Formula & Case & Functional & Remark & Result \\
\hline
alpha-Al$_{2}$O$_{3}$ & defect pair of gallium incorporated on the aluminum sublattice and zinc incorporated on the aluminum sublattice, charge 0, spin 1/2, about C1 symmetry, nucleus: Al with 6 O at 1.85 to 1.96 Å, 1.92 Å from the atom with the most spin & DD-PBE0 on HSE06 geometries & HSE06, which gave the structure, may spread the hole too far & quadrupole coupling constant C$_{Q}$(²⁷Al) 4.13 MHz; net spin within the atom's Voronoi cell -0.005 electrons \\
2H-AlN & defect pair of sulfur incorporated on the nitrogen sublattice and a nitrogen vacancy, charge +1, spin 1/2, about C1 symmetry, nucleus: Al with 3 N at 1.87 to 1.89 Å, 3.12 Å from the atom with the most spin & hybrid DFT (HSE06) & - & quadrupole coupling constant C$_{Q}$(²⁷Al) 11.0 MHz; quadrupole asymmetry parameter 0.40; net spin within the atom's Voronoi cell 0.154 electrons; s contribution to the site's PAW-sphere spin magnetisation 0.017 electrons; PAW-sphere p spin population of the atom 0.031 electrons; d contribution to the site's PAW-sphere spin magnetisation 0.006 electrons \\